Crystal; Symmetry; Method; Absorption cross section per unit volume of a small sphere in water from 400 to 700 nm [μm²/μm³]; Absorption cross section per unit volume of a small sphere in water from 700 to 1350 nm [μm²/μm³]
Sc4As3S; Cmmm; r²SCAN; 12; 8.2
HfTi2C; R-3m; r²SCAN; 13; 8.6
Mn2RhN; R3m; r²SCAN; 16; 4.5
Ba2N; P-3m1; r2SCAN+rVV10; 12; 8.6
Hf2ZrN; Pnna; r²SCAN; 17; 5.4
Ni4InSb12; Im-3; r²SCAN; 10; 4.3
Ca4MgZn3; R-3m; r²SCAN; 31; 9.1
PdTiO4; Cmmm; r²SCAN; 6.4; 1.3
Cu3Au3Al2; Immm; r²SCAN; 25; 2.1
In4SnTe3; I4/mcm; r2SCAN+rVV10; 8.5; 1.9
Ba2RhP; Amm2; r2SCAN+rVV10; 17; 3.4
YHf2Pt2; I4/mmm; r²SCAN; 20; 7.1
ScTi5Ru6; Immm; r²SCAN; 7.1; 2.9
YCoSiN; P4/nmm; r²SCAN; 13; 9.0
Mg2NiRh; P4/mmm; r²SCAN; 25; 5.1
Au4GeBi5; C2/m; r2SCAN+rVV10; 12; 2.6
LaOs2Si2; I4/mmm; r²SCAN; 14; 9.3
NbMoRhIr; Pmmm; r²SCAN; 8.0; 4.6
AgInTiTe3; P21/m; r2SCAN+rVV10; 12; 3.2
K2NaSnAs2; Ibam; r2SCAN+rVV10; 12; 3.4
ScCuAs2; P4/nmm; r²SCAN; 14; 5.0
Ni2RuInC; P4/mmm; r²SCAN; 18; 5.3
MgRhAu; Cm; r²SCAN; 18; 5.6
Ta4CoP; P4/mcc; r²SCAN; 9.4; 3.7
YNi4Al; Cmmm; r²SCAN; 21; 4.6
Ca4Cu2Ag5; P2/m; r²SCAN; 32; 6.5
SrPtAuAl2; P4/nmm; r²SCAN; 28; 3.7
LaTiN2; P4/nmm; r²SCAN; 19; 9.3
BaRhAg2In4; R-3m; r²SCAN; 20; 5.7
Ba3LaBi2O9; P-3m1; r²SCAN; 8.4; 1.9
AgSn4; P4/nbm; r²SCAN; 9.7; 2.1
Ni7Sn; Fm-3m; r²SCAN; 18; 3.7